{"formula": "rock-salt SnSe", "sg": "Fm-3m", "xc": "GGA-PBEsol", "ρ [g/cc]": 6.228, "mean nearest-neighbour (NN) spacing [Å]": 2.976, "unit cell dimension a [Å]": 5.952, "average nearest-neighbor distance at the 6-coordinate Sn site [Å]": 2.976, "measured": "a = 5.99 Å (NaCl type, 298 K); SnSe (orthorhombic, Pnma): density 6.18 g/cm³"}
{"formula": "CaSrCuO3", "sg": "Imm2", "xc": "DFT-LDA", "ρ [g/cc]": 5.163, "mean nearest-neighbour (NN) spacing [Å]": 2.058, "unit cell dimension a [Å]": 3.320, "lattice constant b [Å]": 3.818, "unit-cell edge length c [Å]": 12.14, "average nearest-neighbor distance at the 7-coordinate Ca site [Å]": 2.461}
{"formula": "Zn3PbSSe2Te", "sg": "Pm", "xc": "GGA-PBE", "ρ [g/cc]": 5.418, "mean nearest-neighbour (NN) spacing [Å]": 2.517, "unit cell dimension a [Å]": 7.102, "lattice constant b [Å]": 4.063, "unit-cell edge length c [Å]": 7.684, "angle β between the conventional lattice vectors a and c [degrees]": 94.79}
{"formula": "KBiS2", "sg": "Cmmm", "case": "P2/m order with 67% unlike pairs", "xc": "GGA-PBEsol", "ρ [g/cc]": 5.190, "mean nearest-neighbour (NN) spacing [Å]": 2.851}
{"formula": "Hf2ZrNbO8", "sg": "Pmm2", "xc": "DFT-LDA", "ρ [g/cc]": 8.842, "mean nearest-neighbour (NN) spacing [Å]": 2.053, "unit cell dimension a [Å]": 3.532, "lattice constant b [Å]": 3.532, "unit-cell edge length c [Å]": 10.07, "average nearest-neighbor distance at the 4-coordinate Nb site [Å]": 2.035}
{"formula": "Ba2Cu3As2O2", "sg": "I4/mmm", "xc": "GGA-PBEsol", "ρ [g/cc]": 6.729, "mean nearest-neighbour (NN) spacing [Å]": 2.338, "unit cell dimension a [Å]": 4.056, "unit-cell edge length c [Å]": 19.42, "average nearest-neighbor distance at the 4-coordinate Cu site [Å]": 2.278}
{"formula": "ordered Ga0.5Al0.5As", "sg": "P3m1", "xc": "GGA-PBE", "ρ [g/cc]": 4.330, "mean nearest-neighbour (NN) spacing [Å]": 2.482, "unit cell dimension a [Å]": 4.049, "unit-cell edge length c [Å]": 6.660, "average nearest-neighbor distance at the 4-coordinate As site [Å]": 2.486}
{"formula": "HfSn3O8", "sg": "Cm", "xc": "GGA-PBEsol", "ρ [g/cc]": 6.453, "mean nearest-neighbour (NN) spacing [Å]": 1.991, "unit cell dimension a [Å]": 13.13, "lattice constant b [Å]": 3.957, "unit-cell edge length c [Å]": 6.866, "angle β between the conventional lattice vectors a and c [degrees]": 107.0}
{"formula": "WSeTe", "sg": "P-6m2", "xc": "PBE+D3(BJ)", "ρ [g/cc]": 9.891, "mean nearest-neighbour (NN) spacing [Å]": 2.615, "unit cell dimension a [Å]": 3.380, "unit-cell edge length c [Å]": 26.49}
{"formula": "In3AlNAs3", "sg": "P3m1", "xc": "GGA-PBEsol", "ρ [g/cc]": 5.426, "mean nearest-neighbour (NN) spacing [Å]": 2.356, "unit cell dimension a [Å]": 4.035, "unit-cell edge length c [Å]": 13.24, "average nearest-neighbor distance at the 4-coordinate N site [Å]": 2.255}
{"formula": "In3GaN3Sb", "sg": "Pm", "xc": "GGA-PBEsol", "ρ [g/cc]": 6.355, "mean nearest-neighbour (NN) spacing [Å]": 2.151, "unit cell dimension a [Å]": 6.311, "lattice constant b [Å]": 3.415, "unit-cell edge length c [Å]": 7.047, "angle β between the conventional lattice vectors a and c [degrees]": 96.11}
{"formula": "Pt3As2Se2", "sg": "I2_13", "xc": "GGA-PBE", "ρ [g/cc]": 10.76, "mean nearest-neighbour (NN) spacing [Å]": 2.482, "unit cell dimension a [Å]": 8.200, "average nearest-neighbor distance at the 6-coordinate As site [Å]": 2.852}
{"formula": "CuZnO2", "sg": "P3m1", "xc": "GGA-PBE", "ρ [g/cc]": 5.571, "mean nearest-neighbour (NN) spacing [Å]": 1.974, "unit cell dimension a [Å]": 3.229, "unit-cell edge length c [Å]": 15.94, "average nearest-neighbor distance at the 4-coordinate Cu site [Å]": 1.977}
{"formula": "MgCu6O7", "sg": "C2/m", "xc": "GGA-PBEsol", "ρ [g/cc]": 6.698, "mean nearest-neighbour (NN) spacing [Å]": 2.075, "unit cell dimension a [Å]": 12.81, "lattice constant b [Å]": 2.979, "unit-cell edge length c [Å]": 7.243, "angle β between the conventional lattice vectors a and c [degrees]": 111.8}
{"formula": "HfWV2O8", "sg": "P2", "xc": "GGA-PBE", "ρ [g/cc]": 6.538, "mean nearest-neighbour (NN) spacing [Å]": 1.943, "unit cell dimension a [Å]": 5.520, "lattice constant b [Å]": 5.512, "unit-cell edge length c [Å]": 5.649, "angle β between the conventional lattice vectors a and c [degrees]": 119.0}
{"formula": "La2Zr2O7", "sg": "Fd-3m", "case": "+1.5% uniaxial strain along [001]", "xc": "r²SCAN", "ρ [g/cc]": 5.976, "mean nearest-neighbour (NN) spacing [Å]": 2.173, "smallest first-neighbour distance of oxygen [Å]": 2.104, "longest center-to-vertex distance in the O coordination polyhedron [Å]": 2.346, "mean lateral strain ε_lat [%]": -0.421, "measured": "unstrained La2Zr2O7 (Fd-3m): density 5940 kg/m³"}
{"formula": "BiP", "sg": "F-43m", "xc": "GGA-PBEsol", "ρ [g/cc]": 6.050, "mean nearest-neighbour (NN) spacing [Å]": 2.776, "unit cell dimension a [Å]": 6.411, "shortest Bi nearest-neighbor distance [Å]": 2.776}
{"formula": "PbGeSi14", "sg": "P-4m2", "xc": "r²SCAN", "ρ [g/cc]": 3.294, "mean nearest-neighbour (NN) spacing [Å]": 2.377, "unit cell dimension a [Å]": 7.834, "unit-cell edge length c [Å]": 5.529, "average nearest-neighbor distance at the 4-coordinate Pb site [Å]": 2.578}
{"formula": "W4S3Se5", "sg": "Cm", "case": "Cm order with 45% unlike pairs", "xc": "r²SCAN+D3(BJ)", "ρ [g/cc]": 8.647, "mean nearest-neighbour (NN) spacing [Å]": 2.456, "unit cell dimension a [Å]": 26.35, "lattice constant b [Å]": 3.249, "unit-cell edge length c [Å]": 5.625, "angle β between the conventional lattice vectors a and c [degrees]": 102.0}
{"formula": "InFeO3", "sg": "R3c", "case": "opposite spins on successive (0001) layers", "xc": "DFT-LDA", "ρ [g/cc]": 6.778, "mean nearest-neighbour (NN) spacing [Å]": 1.952}
{"formula": "Hf3GeO8", "sg": "Cmmm", "xc": "r²SCAN", "ρ [g/cc]": 9.926, "mean nearest-neighbour (NN) spacing [Å]": 2.123, "unit cell dimension a [Å]": 7.054, "lattice constant b [Å]": 9.955, "unit-cell edge length c [Å]": 3.507, "average nearest-neighbor distance at the 8-coordinate Ge site [Å]": 2.106}
{"formula": "Mg2N2O7", "sg": "C2/m", "xc": "GGA-PBEsol", "ρ [g/cc]": 3.094, "mean nearest-neighbour (NN) spacing [Å]": 1.479, "unit cell dimension a [Å]": 6.847, "lattice constant b [Å]": 7.523, "unit-cell edge length c [Å]": 4.031, "angle β between the conventional lattice vectors a and c [degrees]": 102.8}
{"formula": "HfZrNb3N5", "sg": "Imm2", "xc": "GGA-PBE", "ρ [g/cc]": 9.144, "mean nearest-neighbour (NN) spacing [Å]": 2.220, "unit cell dimension a [Å]": 3.156, "lattice constant b [Å]": 4.464, "unit-cell edge length c [Å]": 15.95, "average nearest-neighbor distance at the 6-coordinate Nb site [Å]": 2.238}
{"formula": "Na2SnPbI6", "sg": "P4/mmm", "xc": "GGA-PBEsol", "ρ [g/cc]": 4.024, "mean nearest-neighbour (NN) spacing [Å]": 3.319, "unit cell dimension a [Å]": 8.700, "unit-cell edge length c [Å]": 6.179, "average nearest-neighbor distance at the 12-coordinate Na site [Å]": 4.356}